Simulation summary

Ca2Pd2Ge in Fdd2 / r2SCAN / phonon energy at which the cumulative resistivity at 77 K reaches 50% of its total 10 meV
ErZnGa in P6_3mc / r2SCAN / phonon energy at which the cumulative resistivity at 77 K reaches 50% of its total 15 meV
D022-TiGa3 in I4/mmm / r2SCAN / phonon energy at which the cumulative resistivity at 77 K reaches 50% of its total 17 meV
ErRh2Si2 in I4/mmm / r2SCAN / phonon energy at which the cumulative resistivity at 77 K reaches 50% of its total 12 meV
AuSb2 in Pa-3 / PBEsol+SOC / phonon energy at which the cumulative resistivity at 77 K reaches 50% of its total 6.4 meV
Nb4AuIn in Cmmm / r2SCAN / phonon energy at which the cumulative resistivity at 77 K reaches 50% of its total 17 meV
ZrCuSn2 in P4/nmm / r2SCAN / phonon energy at which the cumulative resistivity at 77 K reaches 50% of its total 10 meV
Ca2Zn6Ge3 in P-62m / r2SCAN / phonon energy at which the cumulative resistivity at 77 K reaches 50% of its total 9.3 meV
CaNiIn2 in Cmcm / r2SCAN / phonon energy at which the cumulative resistivity at 77 K reaches 50% of its total 11 meV
Mg6Cu16Si7 in Fm-3m / r2SCAN / phonon energy at which the cumulative resistivity at 77 K reaches 50% of its total 15 meV
Ca2Ni2Rh in Immm / r2SCAN / phonon energy at which the cumulative resistivity at 77 K reaches 50% of its total 14 meV
ScRhGa5 in P4/mmm / r2SCAN / phonon energy at which the cumulative resistivity at 77 K reaches 50% of its total 13 meV
HfGa2-type TiAl2 / r2SCAN / phonon energy at which the cumulative resistivity at 77 K reaches 50% of its total 24 meV
C15 YIr2 in Fd-3m / r2SCAN / phonon energy at which the cumulative resistivity at 77 K reaches 50% of its total 11 meV
Sc2SiTe in R-3m / PBEsol+SOC / phonon energy at which the cumulative resistivity at 77 K reaches 50% of its total 13 meV
SrPd2In5 in Immm / r2SCAN / phonon energy at which the cumulative resistivity at 77 K reaches 50% of its total 8.7 meV
BaPtSi3 in I4mm / PBEsol+SOC / phonon energy at which the cumulative resistivity at 77 K reaches 50% of its total 14 meV
Y3As2S in Immm / r2SCAN / phonon energy at which the cumulative resistivity at 77 K reaches 50% of its total 18 meV
Ca2NiSi3 in Fmmm / r2SCAN / phonon energy at which the cumulative resistivity at 77 K reaches 50% of its total 19 meV
WPt in Pmma / r2SCAN / phonon energy at which the cumulative resistivity at 77 K reaches 50% of its total 16 meV
ThRhSn in P-62m / PBEsol+SOC / phonon energy at which the cumulative resistivity at 77 K reaches 50% of its total 9.7 meV
A15 V3Sb in Pm-3n / r2SCAN / phonon energy at which the cumulative resistivity at 77 K reaches 50% of its total 24 meV
Sc4ZrN5 in Immm / r2SCAN / phonon energy at which the cumulative resistivity at 77 K reaches 50% of its total 25 meV
Zr2NiP2 in P6_3/mmc / r2SCAN / phonon energy at which the cumulative resistivity at 77 K reaches 50% of its total 18 meV
Pt4Si in P4/nmm / PBEsol+SOC / phonon energy at which the cumulative resistivity at 77 K reaches 50% of its total 11 meV
HoAuAl in Pnma / r2SCAN / phonon energy at which the cumulative resistivity at 77 K reaches 50% of its total 9.7 meV
LaY2Cu2Al7 in R-3m / r2SCAN / phonon energy at which the cumulative resistivity at 77 K reaches 50% of its total 16 meV
LaRu3B2 in P6/mmm / r2SCAN / phonon energy at which the cumulative resistivity at 77 K reaches 50% of its total 10 meV
NiPo in P6_3/mmc / r2SCAN / phonon energy at which the cumulative resistivity at 77 K reaches 50% of its total 11 meV
fluorite-type PtIn2 / PBEsol+SOC / phonon energy at which the cumulative resistivity at 77 K reaches 50% of its total 9.6 meV
YRh2Si2 in I4/mmm / r2SCAN / phonon energy at which the cumulative resistivity at 77 K reaches 50% of its total 17 meV
LaIrGe3 in I4mm / r2SCAN / phonon energy at which the cumulative resistivity at 77 K reaches 50% of its total 12 meV